Computed values

ordered Hg₀.₂Mg₀.₈S in #82 by r2SCAN -> cell volume per atom 23.2 Å³ per atom
stannite-type SnZnCu₂Se₄ by r2SCAN -> lattice constant a 5.690 Å, lattice constant c 11.42 Å, mass density 5.632 g/cc, nearest-neighbor distance averaged over all atoms 2.439 Å; vs experiment: a = 5.681, c = 11.34 Å (stannite, 300 K), density 5.67 g/cm³ (stannite, 298 K)
Sb₃GaN₄ in #156, on the lattice of In3GaN4 by PBEsol -> mean density of states in a window of roughly ±0.2 eV centred on EF 0.420 states/eV per atom
SnNi₇ in #187, -2.4% biaxial strain in the (0001) plane by PBEsol -> cell volume per atom 11.1 Å³ per atom